- SnZrSrBaO$_{6}$ [F-43m], negative charge carriers (e⁻): HSE06+SOC maximum power factor per unit relaxation time (PF/τ) for Seebeck magnitudes ≥ 100 μV/K at 300 K 9.7 ×10¹⁰ W/(m K² s)
- Ge$_{4}$Se$_{3}$S [P-1], p-type transport: HSE06+SOC (PF/τ)_max (900 K) 54 ×10¹⁰ W/(m K² s)
- CdGa4As4S [R3m], electrons: HSE06+SOC (PF/τ)_max (900 K) 18 ×10¹⁰ W/(m K² s)
- Ni$_{3}$Ca$_{2}$O$_{8}$ [C2/m], negative charge carriers (e⁻): HSE06+SOC (PF/τ)_max (300 K) 19 ×10¹⁰ W/(m K² s), (PF/τ)_max (600 K) 33 ×10¹⁰ W/(m K² s), (PF/τ)_max (900 K) 40 ×10¹⁰ W/(m K² s)
- γ-indium(III) selenide [P6$_{1}$], p-type transport: HSE06+SOC (PF/τ)_max (300 K) 5.1 ×10¹⁰ W/(m K² s), (PF/τ)_max (600 K) 11 ×10¹⁰ W/(m K² s), (PF/τ)_max (900 K) 14 ×10¹⁰ W/(m K² s)
- RhMgAgF$_{6}$ [P-31c], p-type transport: r2SCAN+SOC (remark: The holes are so heavy that they may hop rather than move in bands, which the calculation assumes) (PF/τ)_max (300 K) 13 ×10¹⁰ W/(m K² s)
- Bi$_{4}$GeTe$_{6}$S [P-3m1], negative charge carriers (e⁻): r2SCAN+SOC (remark: The undoped crystal's own electrons and holes change the coefficient by 10 μV/K or more up to 10¹⁹ per cm³ at 300 K, up to 10¹⁹ at 600 K and up to 10²⁰ at 900 K, and the second set's often at heavier doping and lower temperature too. Those values hang on the gap, and on giving electrons and holes the same relaxation time. r2SCAN can close a real gap. HSE06 gives these bands a gap of 0.06 eV) (PF/τ)_max (300 K) 2.1 ×10¹⁰ W/(m K² s), (PF/τ)_max (600 K) 8.2 ×10¹⁰ W/(m K² s), (PF/τ)_max (900 K) 16 ×10¹⁰ W/(m K² s)
- Pd$_{3}$CaBa$_{2}$O$_{6}$ [Fmmm], negative charge carriers (e⁻): HSE06+SOC (PF/τ)_max (300 K) 21 ×10¹⁰ W/(m K² s), (PF/τ)_max (600 K) 23 ×10¹⁰ W/(m K² s), (PF/τ)_max (900 K) 22 ×10¹⁰ W/(m K² s)
- Al$_{2}$Ca$_{3}$Ge$_{2}$ [Immm], negative charge carriers (e⁻): HSE06+SOC (PF/τ)_max (900 K) 0.16 ×10¹⁰ W/(m K² s)
- cesium hexafluoronickelate(IV) [Fm-3m], p-type transport: HSE06+SOC (remark: The holes are so heavy that they may hop rather than move in bands, which the calculation assumes) (PF/τ)_max (300 K) 11 ×10¹⁰ W/(m K² s), (PF/τ)_max (600 K) 13 ×10¹⁰ W/(m K² s), (PF/τ)_max (900 K) 12 ×10¹⁰ W/(m K² s)
- 4H-cadmium bromide, negative charge carriers (e⁻): r2SCAN+SOC (PF/τ)_max (900 K) 13 ×10¹⁰ W/(m K² s)
- ZrAs2 [Pnma], electrons: r2SCAN+SOC (remark: The undoped crystal's own electrons and holes change the coefficient by 10 μV/K or more up to 10²¹ per cm³ at 300 K, up to 10²¹ at 600 K and up to 10²¹ at 900 K, and the second set's often at heavier doping and lower temperature too. Those values hang on the overlap, and on giving electrons and holes the same relaxation time. r2SCAN can close a real gap. HSE06 gives these bands no gap) (PF/τ)_max (300 K) 2.2 ×10¹⁰ W/(m K² s)